Simulation summary

baddeleyite-type HfO2, hydrogen interstitial complexed with a missing oxygen atom, C1-symmetric defect at the 4-fold O site, q = -2 by RPBE at r2SCAN's lattice → minimum H-Hf bond distance at the defect site 1.961 angstrom